triclinic Au2O2F6 (P-1); r2SCAN+rVV10; crystallographic density Dx 6.31 g cm⁻³; energy relative to competing phases 3 meV/atom; cohesive energy 2.80 eV/atom
monoclinic SnFe9 (C2/m); r2SCAN meta-GGA; crystallographic density Dx 8.21 g cm⁻³; energy relative to competing phases 25 meV/atom; cohesive energy 4.50 eV/atom; DOS(EF) 0.57 per eV per atom
zinc-blende BP (F-43m); r2SCANh; calculated band gap 1.9 eV; vs experiment: band gap = 2.0 eV (298 K)
orthorhombic Ca3Sb (Pnma); r2SCAN meta-GGA; largest local moment 0.10 μ_B; μ_0M_s 0.08 T; Fermi-level spin polarization magnitude 94 %
orthorhombic IrAu2Pt2O5 (Pmn21); r2SCAN meta-GGA; crystallographic density Dx 13.95 g cm⁻³; energy relative to competing phases 88 meV/atom; cohesive energy 4.44 eV/atom
rhombohedral AlCo3Ce2 (R-3m); r2SCAN meta-GGA; ΔHf -0.2 eV/atom
Sr2Ni2CoFeN4 (P-1); r2SCAN meta-GGA; largest local moment 1.99 μ_B; μ_0M_s 0.00 T; Fermi-level spin polarization magnitude 0.00 %; energy advantage of parallel spin alignment over the best alternative arrangement -54.7 meV per magnetic atom
rock-salt yttrium monosulfide (Fm-3m); r2SCAN meta-GGA; ΔHf -2.3 eV/atom
monoclinic FeCoSe3 (C2/m); r2SCAN+rVV10 (remark: the magnetic order is undecided); magnetization M 0.3 μB/atom
rhombohedral Co15Cr2Sm2 (R-3m); r2SCAN meta-GGA (remark: 4f moments left out); magnetization M 1.2 μB/atom
triclinic Au3SeF (P-1); r2SCAN+rVV10; ΔHf -0.4 eV/atom
tetragonal PdHf4 (I4/mmm); DFT (PBEsol); modulus of rigidity 50 GPa; modulus of elasticity 131 GPa
hexagonal Mo2TaC2 (P63cm); r2SCAN meta-GGA; magnetization M 0.0 μB/atom
hexagonal calcium carbonate (P63/mmc); DD-r2SCANH; difference between the lowest direct and fundamental band gaps (E_dir − Eg) in DD-r2SCANH 0.00 eV
triclinic MoTa2O7 (P1); r2SCAN+U+rVV10; magnetization M 0.0 μB/atom
tetragonal MoTaO4 (I41md), (100) surface; r2SCAN+U; specific surface energy 1.1 J m⁻²
PdTiO2 (P21/m); r2SCAN+U; atomic volume 12 Å³ per atom
triclinic BiLa4SbO10 (P-1), NM calculation; r2SCAN+rVV10; atomic volume 16 Å³ per atom
trigonal K3NaSeSCO3 (P3); HSE06 hybrid DFT; calculated smallest valence-to-conduction band separation at the same k-point 2.96 eV; bandgap calculated with spin–orbit coupling (SOC) 2.88 eV
orthorhombic AlMn9Nb3Sc2 (Imma), double counting: fixed, bands: r2scan, kelvin: 600; r2SCAN+DMFT at 600 K with a fixed double counting, paramagnetic; charge gap of the paramagnetic DMFT solution 0.0 eV; m*/m_DFT from DMFT 1.43; largest long-time local moment (z component, paramagnetic DMFT) 0.47 μ_B; largest equal-time local moment along one axis in DMFT 2.02 μ_B
hexagonal Mn3CaO4 (P63mc); r2SCAN meta-GGA; crystallographic density Dx 4.02 g cm⁻³; cohesive energy 5.07 eV/atom
triclinic sodium tetratungstate (P-1); HSEsol; magnetization M 0.0 μB/atom
monoclinic VFe2O5 (C2/c); r2SCAN+U; bulk modulus K 207 GPa
orthorhombic CoTi3C4 (Cmmm); r2SCAN meta-GGA; bulk modulus K 268 GPa
tetragonal BeCo2 (I4/mmm), (107) surface; r2SCAN meta-GGA; workfunction 4.5 eV
hexagonal In8FeMn3Cu4O20 (P-6m2); r2SCAN+U (remark: the magnetic order is undecided); magnetization M 0.2 μB/atom
LaBN2 (R-3c); G0W0 with the Bethe-Salpeter equation (from r2SCAN); lowest direct excitonic transition energy from G₀W₀ and the Bethe–Salpeter equation 3.22 eV
monoclinic NiMo5P2 (C2); r2SCAN+rVV10; ΔHf -0.4 eV/atom
monoclinic AuRu3Sc (P21/c); PET-MAD, harmonic, on a structure that the potential relaxed and DFT didn't; minimum optical mode frequency at Γ from a machine-learning force field (MLFF, imaginary modes negative) 13 cm⁻¹; ω_max(Γ) (MLIP, no LO-TO splitting) 313 cm⁻¹; minimum phonon frequency over cell-doubling q-points with a machine-learned interatomic potential (negative values denote imaginary frequencies) 6 cm⁻¹; most negative phonon frequency (MLIP, 0 if no imaginary modes) 0 cm⁻¹; highest phonon frequency from a machine-learned interatomic potential 313 cm⁻¹; first moment of the normalised phonon DOS from a machine-learned potential 165 cm⁻¹
cubic Al3Co4Ge (Im-3m); r2SCAN meta-GGA; magnetization M 0.0 μB/atom
hexagonal Mn2Nb4Ge (P6/mmm); r2SCAN meta-GGA; crystallographic density Dx 8.21 g cm⁻³; energy relative to competing phases 18 meV/atom; cohesive energy 5.37 eV/atom; DOS(EF) 0.80 per eV per atom
hexagonal ZnBeCo2 (P-6m2); r2SCAN meta-GGA (remark: the magnetic order is undecided); magnetization M 0.0 μB/atom